[TM] tetragonal CoFeZr4 (space group I422): average volume per atom = 18.3 Å^3/atom